We ran LDA on the (0001) Co4Cu surface (space group R-3m, no. 166) (10.1-Å-thick slab) and found that its total magnetic moment per atom is 1.29 μ_B/atom. We ran LDA on a (0001) film of TiCo3 (about 8 Å thick, with Mn for the outermost Ti) and found that its total magnetic moment per atom is 0.90 μ_B/atom.